Task: estimate the r2SCAN+rVV10 result for Na2HgZnAs2 (space group P21/m).
Answer: calculated density 6.14 g/cm^3, energy above the lowest-energy combination of other phases 11 meV atom⁻¹, E_coh per atom 2.23 eV/atom and DOS at EF 0.00 per eV per atom

Q: What does r2SCAN+rVV10 give for GeMgP4Sc2 (space group P2_1/m)?
A: The magnetization M is 0.00 μB per atom.

Task: estimate the GW (G0W0@HSE06) result for CdF4Na4O (space group I4/mmm).
Answer: computed bandgap 2.39 eV

Q: What does PBEsol+DMFT at 600 K with a fixed double counting, paramagnetic give for Au2PdV2 (space group Immm) (double counting: fixed, bands: pbesol, kelvin: 600)?
A: The DMFT bandgap Eg in the PM phase is 0.0 eV, the DFT+DMFT mass enhancement factor is 2.58, the γ_DMFT per f.u. is 41.7 mJ/(mol K²), the largest dynamically screened local magnetic moment along a single axis in the paramagnetic phase (DMFT) is 1.55 μB and the largest equal-time local moment along one axis in DMFT is 2.45 μB.

Task: estimate the r²SCAN result for HgNaTi (space group P2_1/c).
Answer: average volume per atom 22.4 Å^3/atom

Q: What does r²SCAN give for CaN2Sn (space group R-3m)?
A: The formation enthalpy is -0.60 eV/atom.

Q: What does r²SCAN give for Be3P2 (space group P63mc)?
A: The computed minimum direct band gap is 1.68 eV.

In the lab, Li2Se (Fm-3m) shows a density of 2.91 g/cm³ and a cohesive energy of 3.34 eV per atom (heats of formation).
Task: estimate the r²SCAN result for Li2Se (space group I4/mmm).
Answer: calculated density 2.91 g/cm^3, energy above the lowest-energy combination of other phases 39 meV atom⁻¹ and E_coh per atom 3.28 eV/atom

Task: estimate the r²SCAN result for Ba5Fe4KMgO19RbW2 (space group P6_3mc).
Answer: bulk modulus K 106 GPa

Q: What does r²SCAN give for FeN2Ti (space group R-3m) (no spin)?
A: The calculated density is 6.40 g/cm^3, the E_coh per atom is 5.64 eV/atom and the DOS at EF is 0.046 per eV per atom.

Q: What does r²SCAN give for MoO5Y2 (space group Immm)?
A: The formation enthalpy is -3.00 eV/atom.

Q: What does r²SCAN give for the (100) surface of KNa2Sb (space group Fm-3m)?
A: The γ_surf is 0.44 J/m2.

Q: What does r2SCAN+rVV10 give for AuN3O9 (space group Fmm2) (no spin)?
A: The formation enthalpy is -0.19 eV/atom.

Q: What does r2SCAN+DMFT at 600 K with a fixed double counting give for Ti4FeC5 (space group I4/m) (double counting: fixed, bands: r2scan, kelvin: 600)?
A: The spectral weight on magnetic ions normalised to the total at the poorer edge of the DMFT energy gap, assigned 0 if there is no gap or a broad band sets it is 0.00 %.

Q: What does r²SCAN give for O23Sr8V8 (space group I4/mmm)?
A: The shear elastic modulus is 94 GPa and the modulus of elasticity is 239 GPa.

Task: estimate the r²SCAN result for BBeH5 (space group I2_12_12_1) (remark: the crystal is unstable).
Answer: mean reaction energy for full H2 release 0.23 eV per molecule

Task: estimate the r²SCAN result for CuTaO3 (space group C2/m).
Answer: calculated density 6.45 g/cm^3, energy above the lowest-energy combination of other phases 92 meV atom⁻¹ and E_coh per atom 6.30 eV/atom

Q: What does r²SCAN give for Al3Au2Si5 (space group P2_1/m)?
A: The magnetization M is 0.00 μB per atom.

Q: What does r²SCAN give for half-Heusler TiNiGe (space group F-43m)?
A: The shear elastic modulus is 94 GPa and the modulus of elasticity is 236 GPa.

Q: What does PBEsol give for the (103) surface of ZrReN2 (space group Pnma) (remark: perhaps lowered by a distortion)?
A: The γ_surf is 1.63 J/m2.

Task: estimate the r²SCAN result for the (11-28) surface of Y2PtAs2 (space group P63/mmc).
Answer: γ_surf 1.09 J/m2

Task: estimate the r2SCAN+rVV10 result for CoS6TiW2 (space group Cmcm).
Answer: average volume per atom 16.3 Å^3/atom

Q: What does PBEsol give for CoMo3S4 (space group P-1)?
A: The magnetization M is 0.00 μB per atom.

Q: What does HSE06+D3 give for Mn2Te2Se (space group P63/mmc)?
A: The calculated density is 6.56 g/cm^3.

Q: What does r2SCAN+U give for C14Ca5Fe4MgO40 (space group P-1)?
A: The magnetization M is 0.00 μB per atom.

Q: What does PBEsol+DMFT at 600 K with a fixed double counting give for Co2GeSn (space group P2_1/c)?
A: The spectral weight on magnetic ions normalised to the total at the poorer edge of the DMFT energy gap, assigned 0 if there is no gap or a broad band sets it is 0.00 %.

Q: What does r²SCAN give for CaCoCrSe6V (space group Cm)?
A: The average volume per atom is 22.8 Å^3/atom.

Task: estimate the r2SCAN+rVV10 result for Bi4O5S (space group Pcc2).
Answer: formation enthalpy -1.21 eV/atom

Task: estimate the r²SCAN result for CuIrO3 (space group P2/m).
Answer: largest local moment 0.57 μB, magnetic polarization J 0.00 T, abs((N_↑ − N_↓)/(N_↑ + N_↓)) at EF 0.00 % and min(E_non-FM) − EFM -51 meV per magnetic atom

Q: What does r²SCAN give for CCrMnTi (space group P4/mmm)?
A: The formation enthalpy is -0.47 eV/atom.

Task: estimate the r²SCAN result for the Al2Co4FeZr (001) surface (space group P4/mmm).
Answer: γ_surf 2.46 J/m2

Q: What does r²SCAN give for PtAu2MoO6 (space group P2/c)?
A: The computed minimum direct band gap is 1.00 eV.